{"compound": "substrate-free HfO₂ film 12 cation layers thick, cut parallel to the (100) plane of the tetragonal P42/nmc crystal", "system": "pristine surface, indexed using lattice parameters 3.6, 3.6 and 5.2 Å", "method": "r²SCAN+rVV10", "remark": "not checked against measurements", "bulk energy of the parent phase with respect to monoclinic P21/c bulk [meV per cation]": 127.8}
{"compound": "free-standing ZrO₂ slab (parent phase: polar orthorhombic Pca21, orientation: (111), cation layers: 3)", "system": "polar axis along c, bare slab, optimized in-plane lattice constants, areas and face labels from the as-cut cell and its polarization", "method": "r²SCAN on r²SCAN+rVV10 geometries", "remark": "not checked against measurements", "bulk energy of the parent phase with respect to monoclinic P21/c bulk [meV per cation]": 50.0}
{"compound": "free-standing Hf₀.₅Zr₀.₅O₂ slab (parent phase: polar orthorhombic Pca21, orientation: (011), cation layers: 4)", "system": "polar c axis, layer-by-layer Hf/Zr ordering, no adsorbates", "method": "LDA on r²SCAN+rVV10 geometries", "remark": "not checked against measurements", "bulk energy of the parent phase with respect to monoclinic P21/c bulk [meV per cation]": 43.3}